Computed values

When La2RuInC (space group No. 123) is calculated with r2SCAN meta-GGA, the field gradient Vzz (C) is -3.82 ×10²¹ V/m² and the field gradient's asymmetry (C) is 0.00.
We ran r2SCAN+rVV10 on Ba2Sc2Bi2S (space group No. 139) and found that its states at the Fermi level per eV per atom of its element (Ba 5d) is 1.30, its states at the Fermi level per eV per atom of its element (Sc 3d) is 1.48, its states at the Fermi level per eV per atom of its element (Bi 6s) is 0.011, its states at the Fermi level per eV per atom of its element (Bi 6p) is 0.11 and its states at the Fermi level per eV per atom of its element (S 3p) is 0.058.
When C11H10Cu2I2N2S (space group No. 2) is calculated with r2SCAN+rVV10, the elastic constant (C24) is -4.4 GPa, the elastic constant (C25) is -1.3 GPa, the elastic constant (C26) is 1.3 GPa, the elastic constant (C34) is -1.0 GPa, the elastic constant (C35) is 1.2 GPa and the elastic constant (C36) is 1.4 GPa.
When CsRbPtSe2 (space group Imm2) is calculated with HSE06 hybrid DFT, the calculated band gap is 2.02 eV.
We ran r2SCAN+rVV10 on SnTaTe2 (space group No. 187) and found that its resistivity times mean free path along worst axis is 60.1 ×10⁻¹⁶ Ω m².
We ran r2SCAN+U on BaCaMoF7 (space group No. 14) and found that its electrons per atom (filled shells, Ba 5p) is 5.9, its band centre from the valence band top (filled shells, Ba 5p) is -10.97 eV, its electrons per atom (filled shells, Mo 4d) is 3.9, its band centre from the valence band top (filled shells, Mo 4d) is -2.42 eV, its electrons per atom (filled shells, F 2p) is 5.7 and its band centre from the valence band top (filled shells, F 2p) is -4.05 eV.
When Ir3PdGe4 (space group No. 6) is calculated with r2SCAN meta-GGA, the elastic constant (C46) is -4.1 GPa.
We ran r2SCAN meta-GGA on Y3PdSi3 (space group No. 12) and found that its interband ε2 (3 eV) is 12 and its interband ε2 (5 eV) is 8.8.
When Ba2Pd6AuGe (space group C2/m) is calculated with r2SCAN meta-GGA, the quadrupole coupling size (Ge) is 62.7 MHz and the highest NQR line (Ge) is 10.4 MHz.
When Zn3Al2 (space group Fddd) is calculated with r2SCAN meta-GGA, the resistivity times mean free path along worst axis is 15.1 ×10⁻¹⁶ Ω m².
When V5CrMn4 (space group No. 123) is calculated with r2SCAN meta-GGA, the site moments (Cr) is 1.78 μB.
When PdPtSe4 (space group No. 12) is calculated with r2SCAN+rVV10, the reflectance (450 nm) is 60 %, the reflectance (550 nm) is 57 %, the reflectance (633 nm) is 56 % and the reflectance (650 nm) is 56 %.
We ran r2SCAN+U on Rb2CrCl5·H2O (space group Pnma) and found that its mean spins with what they induce (Cr) is 3 μB.
We ran r2SCAN meta-GGA on LaAu2Sn (space group Fm-3m) and found that its colour CIELAB (L*) is 82, its colour CIELAB (a*) is 1, its colour CIELAB (b*) is 23 and its colour CIELAB (C*) is 23.
When WPt5 (space group No. 65) is calculated with r2SCAN meta-GGA (remark: metallic, and in good metals electrons carry most of the heat), the bulk over shear modulus is 3.07, the longitudinal sound speed is 4.35 km/s, the transverse sound speed is 2.07 km/s, the mean sound speed is 2.33 km/s, the Debye temperature is 279 K and the minimum lattice thermal conductivity is 0.77 W/(m K).
We ran r2SCAN meta-GGA on ScFeZn11 (space group No. 12) and found that its elastic constant (C44) is 75.6 GPa, its elastic constant (C55) is 55.2 GPa, its elastic constant (C66) is 47.2 GPa, its elastic constant (C15) is -1.1 GPa, its elastic constant (C25) is -3.0 GPa and its elastic constant (C35) is 7.7 GPa.